Relaxed structures from a DFT study of CH2CN adsorbed on Al/Cu-terminated η2-CuAl(001) (axes b < c < a)

They can include metastable forms and reference structures, such as a clean host or a free molecule. Learned potentials proposed many of the starting structures, and made any amorphous part.

A slab (Al60C2Cu55H2N), relaxed in rev-vdW-DF2 with the first 80 atoms held:
120
Lattice="11.861 0 0 -5.7262 10.3872 0 0 0 27.5" pbc="T T F"
Al 3.222 1.439 6
Cu 5.719 1.651 6.026
Al -0.295 3.516 6
Cu 2.202 3.728 6.026
Al 8.048 5.594 6
Cu -1.315 5.806 6.026
Al 4.531 7.671 6
Cu 7.028 7.883 6.026
Al 1.013 9.749 6
Cu 3.511 9.961 6.026
Al 8.217 1.863 6.053
Al 4.699 3.94 6.053
Al 1.182 6.018 6.053
Al -2.335 8.095 6.053
Al 6.008 10.173 6.053
Cu 1.074 1.818 7.314
Cu 9.417 3.895 7.314
Cu 5.9 5.973 7.314
Cu 2.382 8.05 7.314
Cu -1.135 10.128 7.314
Cu 10.333 1.429 7.399
Cu 6.815 3.507 7.399
Cu 3.298 5.584 7.399
Cu -0.219 7.662 7.399
Cu -3.737 9.739 7.399
Al 5.745 1.694 8.638
Al 2.228 3.772 8.638
Al -1.29 5.849 8.638
Al 7.054 7.926 8.638
Al 3.536 10.004 8.638
Al 2.954 0.985 8.86
Al -0.563 3.063 8.86
Al 7.78 5.14 8.86
Al 4.263 7.217 8.86
Al 0.745 9.295 8.86
Al 0.163 0.276 9.083
Al 8.507 2.353 9.083
Al 4.989 4.431 9.083
Al 1.472 6.508 9.083
Al -2.046 8.586 9.083
Cu 7.436 0.541 10.321
Cu 3.919 2.618 10.321
Cu 0.401 4.696 10.321
Cu -3.116 6.773 10.321
Cu 5.227 8.851 10.321
Cu 4.834 0.152 10.406
Cu 1.317 2.229 10.406
Cu -2.201 4.307 10.406
Cu 6.143 6.384 10.406
Cu 2.625 8.462 10.406
Al 9.552 0.107 11.668
Cu 0.189 0.319 11.694
Al 2.686 0.531 11.72
Al 6.035 2.185 11.668
Cu 8.532 2.397 11.694
Al -0.832 2.608 11.72
Al 2.517 4.262 11.668
Cu 5.015 4.474 11.694
Al 7.512 4.686 11.72
Al -1 6.34 11.668
Cu 1.497 6.551 11.694
Al 3.995 6.763 11.72
Al -4.518 8.417 11.668
Cu -2.02 8.629 11.694
Al 0.477 8.841 11.72
Cu 7.404 0.486 12.982
Cu 3.886 2.564 12.982
Cu 0.369 4.641 12.982
Cu -3.148 6.718 12.982
Cu 5.195 8.796 12.982
Cu 4.802 0.097 13.067
Cu 1.284 2.175 13.067
Cu -2.233 4.252 13.067
Cu 6.111 6.33 13.067
Cu 2.593 8.407 13.067
Al 0.214 0.362 14.305
Al 8.557 2.44 14.305
Al 5.04 4.517 14.305
Al 1.523 6.595 14.305
Al -1.995 8.672 14.305
Al 5.78 1.763 14.526
Al -1.24 5.922 14.53
Al 7.09 7.992 14.529
Al 3.575 10.068 14.528
Al 2.262 3.823 14.568
Al 3 1.011 14.732
Al -0.562 3.117 14.735
Al 4.289 7.259 14.739
Al 0.771 9.338 14.743
Al 7.811 5.19 14.754
Cu 10.255 1.281 16.068
Cu 6.732 3.37 16.061
Cu 3.184 5.475 16.077
Cu -0.258 7.505 16.087
Cu -3.816 9.596 16.063
Cu 7.693 0.976 16.162
Cu 4.158 3.066 16.184
Cu 0.682 5.109 16.158
Cu -2.849 7.203 16.169
Cu 5.491 9.297 16.181
Al 0.61 1.014 17.129
Al 8.934 3.067 17.107
Al 5.398 5.147 17.105
Al -1.611 9.283 17.105
Cu 3.059 1.124 17.223
Cu -0.464 3.211 17.221
Cu 4.355 7.368 17.224
Cu 0.834 9.447 17.238
Al 5.514 1.313 17.299
Cu 7.874 5.291 17.257
Al -1.497 5.454 17.29
Al 6.825 7.535 17.296
Al 3.27 9.556 17.26
Al 2.046 3.391 17.504
Al 1.826 7.134 17.477
N 2.196 4.126 19.313
C 1.979 5.261 19.556
C 1.687 6.618 19.572
H 0.677 6.842 19.94
H 2.452 7.236 20.057

A slab (Al60C2Cu55H2N), relaxed in rev-vdW-DF2 with the first 80 atoms held:
120
Lattice="11.861 0 0 -5.7262 10.3872 0 0 0 27.5" pbc="T T F"
Al 3.222 1.439 6
Cu 5.719 1.651 6.026
Al -0.295 3.516 6
Cu 2.202 3.728 6.026
Al 8.048 5.594 6
Cu -1.315 5.806 6.026
Al 4.531 7.671 6
Cu 7.028 7.883 6.026
Al 1.013 9.749 6
Cu 3.511 9.961 6.026
Al 8.217 1.863 6.053
Al 4.699 3.94 6.053
Al 1.182 6.018 6.053
Al -2.335 8.095 6.053
Al 6.008 10.173 6.053
Cu 1.074 1.818 7.314
Cu 9.417 3.895 7.314
Cu 5.9 5.973 7.314
Cu 2.382 8.05 7.314
Cu -1.135 10.128 7.314
Cu 10.333 1.429 7.399
Cu 6.815 3.507 7.399
Cu 3.298 5.584 7.399
Cu -0.219 7.662 7.399
Cu -3.737 9.739 7.399
Al 5.745 1.694 8.638
Al 2.228 3.772 8.638
Al -1.29 5.849 8.638
Al 7.054 7.926 8.638
Al 3.536 10.004 8.638
Al 2.954 0.985 8.86
Al -0.563 3.063 8.86
Al 7.78 5.14 8.86
Al 4.263 7.217 8.86
Al 0.745 9.295 8.86
Al 0.163 0.276 9.083
Al 8.507 2.353 9.083
Al 4.989 4.431 9.083
Al 1.472 6.508 9.083
Al -2.046 8.586 9.083
Cu 7.436 0.541 10.321
Cu 3.919 2.618 10.321
Cu 0.401 4.696 10.321
Cu -3.116 6.773 10.321
Cu 5.227 8.851 10.321
Cu 4.834 0.152 10.406
Cu 1.317 2.229 10.406
Cu -2.201 4.307 10.406
Cu 6.143 6.384 10.406
Cu 2.625 8.462 10.406
Al 9.552 0.107 11.668
Cu 0.189 0.319 11.694
Al 2.686 0.531 11.72
Al 6.035 2.185 11.668
Cu 8.532 2.397 11.694
Al -0.832 2.608 11.72
Al 2.517 4.262 11.668
Cu 5.015 4.474 11.694
Al 7.512 4.686 11.72
Al -1 6.34 11.668
Cu 1.497 6.551 11.694
Al 3.995 6.763 11.72
Al -4.518 8.417 11.668
Cu -2.02 8.629 11.694
Al 0.477 8.841 11.72
Cu 7.404 0.486 12.982
Cu 3.886 2.564 12.982
Cu 0.369 4.641 12.982
Cu -3.148 6.718 12.982
Cu 5.195 8.796 12.982
Cu 4.802 0.097 13.067
Cu 1.284 2.175 13.067
Cu -2.233 4.252 13.067
Cu 6.111 6.33 13.067
Cu 2.593 8.407 13.067
Al 0.214 0.362 14.305
Al 8.557 2.44 14.305
Al 5.04 4.517 14.305
Al 1.523 6.595 14.305
Al -1.995 8.672 14.305
Al -1.233 5.919 14.539
Al 7.09 7.987 14.533
Al 3.57 10.086 14.539
Al 5.784 1.726 14.574
Al 2.23 3.814 14.588
Al 2.961 0.989 14.654
Al -0.56 3.133 14.762
Al 7.817 5.19 14.751
Al 4.291 7.274 14.758
Al 0.803 9.34 14.766
Cu 10.261 1.305 16.079
Cu 4.167 3.046 16.074
Cu 6.744 3.375 16.062
Cu 3.221 5.455 16.069
Cu -0.292 7.542 16.078
Cu -3.823 9.592 16.051
Cu 0.713 5.141 16.25
Cu -2.837 7.224 16.183
Cu 5.488 9.311 16.186
Cu 7.678 1.029 16.252
Al 5.443 5.192 17.041
Al 0.628 1.047 17.108
Cu 3.046 1.143 17.079
Al 8.955 3.093 17.126
Al 1.904 7.266 17.115
Al -1.598 9.363 17.106
Cu -0.42 3.237 17.273
Cu 7.894 5.313 17.256
Al -1.489 5.474 17.317
Cu 4.36 7.396 17.268
Al 6.841 7.565 17.313
Cu 0.825 9.513 17.282
Al 3.305 9.648 17.319
Al 5.519 1.452 17.537
Al 2.126 3.453 17.571
N 5.105 2.362 19.276
C 4.146 2.998 19.541
C 2.932 3.694 19.576
H 3.057 4.77 19.761
H 2.206 3.246 20.269

A slab (Al60C2Cu55H2N), relaxed in rev-vdW-DF2 with the first 80 atoms held:
120
Lattice="11.861 0 0 -5.7262 10.3872 0 0 0 27.5" pbc="T T F"
Al 3.222 1.439 6
Cu 5.719 1.651 6.026
Al -0.295 3.516 6
Cu 2.202 3.728 6.026
Al 8.048 5.594 6
Cu -1.315 5.806 6.026
Al 4.531 7.671 6
Cu 7.028 7.883 6.026
Al 1.013 9.749 6
Cu 3.511 9.961 6.026
Al 8.217 1.863 6.053
Al 4.699 3.94 6.053
Al 1.182 6.018 6.053
Al -2.335 8.095 6.053
Al 6.008 10.173 6.053
Cu 1.074 1.818 7.314
Cu 9.417 3.895 7.314
Cu 5.9 5.973 7.314
Cu 2.382 8.05 7.314
Cu -1.135 10.128 7.314
Cu 10.333 1.429 7.399
Cu 6.815 3.507 7.399
Cu 3.298 5.584 7.399
Cu -0.219 7.662 7.399
Cu -3.737 9.739 7.399
Al 5.745 1.694 8.638
Al 2.228 3.772 8.638
Al -1.29 5.849 8.638
Al 7.054 7.926 8.638
Al 3.536 10.004 8.638
Al 2.954 0.985 8.86
Al -0.563 3.063 8.86
Al 7.78 5.14 8.86
Al 4.263 7.217 8.86
Al 0.745 9.295 8.86
Al 0.163 0.276 9.083
Al 8.507 2.353 9.083
Al 4.989 4.431 9.083
Al 1.472 6.508 9.083
Al -2.046 8.586 9.083
Cu 7.436 0.541 10.321
Cu 3.919 2.618 10.321
Cu 0.401 4.696 10.321
Cu -3.116 6.773 10.321
Cu 5.227 8.851 10.321
Cu 4.834 0.152 10.406
Cu 1.317 2.229 10.406
Cu -2.201 4.307 10.406
Cu 6.143 6.384 10.406
Cu 2.625 8.462 10.406
Al 9.552 0.107 11.668
Cu 0.189 0.319 11.694
Al 2.686 0.531 11.72
Al 6.035 2.185 11.668
Cu 8.532 2.397 11.694
Al -0.832 2.608 11.72
Al 2.517 4.262 11.668
Cu 5.015 4.474 11.694
Al 7.512 4.686 11.72
Al -1 6.34 11.668
Cu 1.497 6.551 11.694
Al 3.995 6.763 11.72
Al -4.518 8.417 11.668
Cu -2.02 8.629 11.694
Al 0.477 8.841 11.72
Cu 7.404 0.486 12.982
Cu 3.886 2.564 12.982
Cu 0.369 4.641 12.982
Cu -3.148 6.718 12.982
Cu 5.195 8.796 12.982
Cu 4.802 0.097 13.067
Cu 1.284 2.175 13.067
Cu -2.233 4.252 13.067
Cu 6.111 6.33 13.067
Cu 2.593 8.407 13.067
Al 0.214 0.362 14.305
Al 8.557 2.44 14.305
Al 5.04 4.517 14.305
Al 1.523 6.595 14.305
Al -1.995 8.672 14.305
Al -1.245 5.922 14.515
Al 7.088 7.99 14.53
Al 3.587 10.088 14.517
Al 5.785 1.709 14.586
Al 2.209 3.809 14.594
Al 2.968 1 14.733
Al 4.288 7.265 14.727
Al -0.574 3.136 14.759
Al 7.8 5.176 14.751
Al 0.814 9.323 14.76
Cu 4.121 2.983 15.934
Cu 3.256 5.435 16.028
Cu -0.295 7.516 16.049
Cu 10.261 1.302 16.072
Cu 6.665 3.386 16.104
Cu -3.83 9.585 16.069
Cu 7.689 1 16.21
Cu 0.68 5.139 16.211
Cu -2.871 7.195 16.16
Cu 5.481 9.301 16.173
Al 0.607 1.037 17.126
Al 8.921 3.075 17.109
Al 1.893 7.207 17.117
Al -1.612 9.277 17.111
Cu 3.013 1.075 17.23
Cu 4.336 7.372 17.209
Cu -0.44 3.235 17.282
Cu 7.848 5.279 17.25
Al -1.521 5.464 17.289
Al 6.776 7.478 17.26
Cu 0.809 9.469 17.278
Al 3.286 9.614 17.285
Al 5.31 5.042 17.497
Al 5.593 1.349 17.551
Al 2.06 3.525 17.578
N 4.163 2.091 18.492
C 3.737 3.318 18.765
C 4.606 4.316 19.328
H 4.11 5.172 19.802
H 5.459 3.928 19.906
